Simulation summary

formula & case & method & remark & thermodynamic charge-state transition energy (+4/+3) measured from the valence band top of amorphous In2O3 [eV] \\
\hline
oxygen vacancy with incorporated nitrogen near the interface between amorphous HfO2 and the amorphous In2O3 beneath it & 0.0 Å into the a-HfO2 from interface 1 & HISS & one site in one model; the defect moves or rebonds away from this site; includes a wider rearrangement of the stack; the same calculation in HSE06 missed its lab check & 2.17 \\